Si5Ge3Sn2 [R3m], at 2 GPa by rVV10 => computed band gap 0.00 eV
cubic VC, shear strain of +3.38% between the [110] and [001] directions by HSE06 => lowest optical phonon frequency at Γ (imaginary shown as negative) 553.2 cm-1
MgLi2SnSe3Te [#8] by PBEsol => E_form -0.83 eV/atom
BaRh2Ge2 [#139], fixed BaAg2Ge2 cell by PBEsol => avg. NN distance rNN 2.704 Å, average Rh-site bond length (4 nearest neighbors) 2.505 Å